Simulation summary

crystal & space group & system & functional & average DOS within approximately ±0.2 eV of the Fermi level [states/eV per atom] \\
\hline
HfZrO & P3m1 & (11-20) surface, 8.1 Å film & DFT-PBEsol & 0.633 \\